monoclinic zirconia [P21/c], N_O–N_O pair, charge +3, spin 1/2, on the O site with 3 Zr at a mean 2.09 Å and the O site with 3 Zr at a mean 2.09 Å, about C1 symmetry, nucleus: O with 4 Zr at 2.15 to 2.27 Å, 2.99 Å from the atom with the most spin | PBEsol on HSE06 geometries (remark: the sign means little, as η is near 1) | nuclear quadrupole coupling constant of ¹⁷O: -0.53 MHz